Simulation summary

| Compound | Case | Method | Remark | Harmonic normal-mode frequency [1/cm] |
|---|---|---|---|---|
| a-SiO2 (4.1 OH/nm²) | gain peak (mostly the O-H stretch of OH bonded to Si) in the infrared difference spectrum (after less before, reacting groups only, field normal to the surface, 20 cm-1 line width) of the step O-H* + O-HfCl3* → (O)2HfCl2* + HCl (earlier: HfCl4 binds at O-H and loses Cl as HCl), 1.5 nm² per periodic cell | r²SCAN+rVV10 | such values missed their lab check in r2SCAN+rVV10; one small patch, and a learned potential made the glass; the product may have lower forms | 3831 |
| otherwise H-saturated Si(110) surface | band of the Si-H stretch of SiH bonded to Ge and two Si (one mode per cell) at the reacting site after the step Cl* + H* → HCl(g) (at two bonded surface atoms (Ge-Cl and Ge-H)), 1.3 nm² per periodic cell | rev-vdW-DF2 | the product may have lower forms | 2048 |